Computed values

When a Ca₂Si(111) slab [Fm3̄m] is calculated with r2SCAN+rVV10, the surface energy is 0.6 J/m2. We ran r2SCAN+rVV10 on a NaHf₃Pd₅(001) slab [I4mm] and found that its surface energy is 0.7 J/m2. We ran r²SCAN on a LaIr₃B₂(001) slab [C2/m] and found that its surface energy is 1.4 J/m2. When a LaNiAsO(112) slab [P4/nmm] (NM calculation) is calculated with PBE, the surface energy is 1.0 J/m2.